DFT results

formula, case, method, remark, Sc–O distance (attacked atom to leaving atom) [Å], distance from the molecule-derived F to the attacked Sc site [Å], separation of the migrating hydrogen from the molecule-derived fluorine [Å], leaving O–transferred H separation [Å]
Sc₂O₃ glass, "reaction Sc-O + HF → Sc-F + H-O of one molecule with one Sc-O bond, at one 2.45 Å bond picked as typical, with the attacked Sc bonded to 7 O, and the leaving O to 5 Sc at angles of 89°, 89°, 92° and 155° to the bond, in the product", r2SCAN+rVV10, a learned potential made the glass; other bonds change too; the molecule falls apart with no barrier; the attacked bond doesn't fully break, 2.81, 2.34, 1.64, 0.98